Calculated properties

orthorhombic C₃Si (Pmma, orthorhombic) (+4.5% biaxial strain in the (001) plane, other dimensions held) was studied in rSCAN, where its elastic strain energy equals 60.44 meV/atom and its average in-plane normal stress (+ tensile, − compressive) equals 25.89 GPa.